[LDA+SOC] 3R-MoSSe in R3m, no. 160, 2D sheet, 4-layer stack (remark: doubtful): E_vac − E_VBM = 3.94 eV